First-principles data

MACE-MPA-0 (machine-learned potential) predicts that Ba3HfSn2O9 (Cmmm) (remark: without LO-TO splitting) has a highest Γ-point phonon frequency of 690 cm⁻¹.
PBE gives C2 Nb3 V1 (P3m1, no. 156) (remark: without LO-TO splitting) a highest Γ-point phonon frequency of 626 cm⁻¹.